Simulation summary

PtK<sub>4</sub>P<sub>2</sub> in No. 166, point defect Sr<sub>K</sub> (6-fold site), on 1 of 16 sublattice sites by SG4 (remark: doubtful: it includes the strain energy of another functional's geometry) -> ΔE<sub>sub</sub> -1.29 eV
Ag2HgSiSSe3 in Cm, As substituting for S, 1 in 4 by r²SCAN -> ΔE<sub>sub</sub> 1.49 eV